Calculated properties

Sr$_4$HfGe$_3$O$_{12}$ (P-1), on the lattice of Ca4HfGe3O12 by PBEsol → calculated energy band gap 2.97 eV
TaNb$_2$CN$_2$ (Amm2) by PET-OMat-S (machine-learned potential) → atomic volume 11.2 Å^3/atom
Ta5Pt (Cmmm) by MACE-MPA-0 (machine-learned potential) → atomic volume 17.6 Å^3/atom
hafnium tin oxide HfSn$_3$O$_8$ (P-4m2), -1.5% uniaxial strain along [001] by PBEsol → atomic volume 13.8 Å^3/atom
scandium hafnium nitride Sc$_2$HfN (Immm) by RPA@r2SCAN → ΔE$_f$ -0.92 eV atom⁻¹
cubic perovskite BaMoO3 (Pm-3m) by OFR2 → density of states within about 0.2 eV of the Fermi energy 0.378 states/eV per atom
CsCl-type MnRh by PBEsol → ΔE$_f$ -0.09 eV atom⁻¹
francium scandium fluoride Fr$_3$ScF$_6$ (I4/m) by HSE12s → calculated energy band gap 8.11 eV
HgZn$_4$Se$_2$Te$_3$ (R3m) by PET-OMat-S+D3(BJ) (machine-learned potential) (remark: without LO-TO splitting) → maximum zone-center phonon frequency (no LO-TO splitting) 216 cm⁻¹
intermetallic Pt$_3$Cu$_2$ (R-3m), at 8 GPa by PBEsol → min. optical phonon freq. at Γ (imag. as negative) 50.11 cm⁻¹
D019 WCo$_3$, -3% uniaxial strain along [0001] by BEEF-vdW → density of states within about 0.2 eV of the Fermi energy 0.605 states/eV per atom, spin polarization P close to the Fermi level -33.10 %, largest single-site spin moment (m$_{max}$) 0.384 μB, E(ε) − E(0) 16.01 meV/atom, axial stress under uniaxial loading (tensile positive) -14.40 GPa
zirconium titanium hafnium oxide Zr$_2$TiHfO$_8$ (Imm2) by PBEsol (remark: without LO-TO splitting) → maximum zone-center phonon frequency (no LO-TO splitting) 787 cm⁻¹
Cs$_2$Ga$_2$SeTe$_3$ (C2) by LDA → m$_e$* 0.30 m0
ScSb$_2$Se$_2$S$_2$Br (C2/m), -2% uniaxial strain along [010] by HSE06+D3(BJ) (remark: without LO-TO splitting) → maximum zone-center phonon frequency (no LO-TO splitting) 318 cm⁻¹
copper gallium bismuth selenide CuGa$_3$Bi$_2$Se$_2$ (P-4m2) by PET-OMat-S (machine-learned potential) → atomic volume 28.0 Å^3/atom
Cs$_2$MgICl$_3$ (Immm) by HSE06 → calculated energy band gap 4.95 eV